[r²SCAN+rVV10//rev-vdW-DF2] CH3CH(CH3)OH adsorbed on Ru(0001) precovered with 2.5 acac per nm², 1.59 nm² cell, acac: acetylacetonate (remark: the same calculation in rev-vdW-DF2 missed its lab check on clean surfaces; the clean surface's cell may differ in width): change in adsorption energy from the clean surface (positive if weaker) = 0.23 eV
[rev-vdW-DF2] HCO adsorbed on (CH3)3CN-precovered Mo(321) with 3.0 (CH3)3CN per nm², 1.67 nm² surface supercell (remark: this method missed its lab check on clean surfaces; the layer has a lower arrangement that the search missed; the search may have missed a lower arrangement of the layer; the clean surface's cell may differ in width): change in adsorption energy from the clean surface (positive if weaker) = 0.18 eV
[optB88-vdW//rev-vdW-DF2] Ir(Me-amd)(CO)2 adsorbed on Ir(111) precovered with 7.4 Si per nm², 1.61 nm² cell, Me-amd: N,N'-dimethylacetamidinate (remark: the same calculation in rev-vdW-DF2 missed its lab check on clean surfaces; the surface itself rearranges; it binds differently on the clean surface): change in adsorption energy from the clean surface (positive if weaker) = 0.25 eV
[rev-vdW-DF2] Rh(Me-amd)(CO)2 adsorbed on Rh(111) precovered with 10.2 Si per nm², 1.57 nm² cell, Me-amd: N,N'-dimethylacetamidinate (remark: this method missed its lab check on clean surfaces; the surface itself rearranges; a ligand is bound by another atom than usual; it binds differently on the clean surface): change in adsorption energy from the clean surface (positive if weaker) = 0.09 eV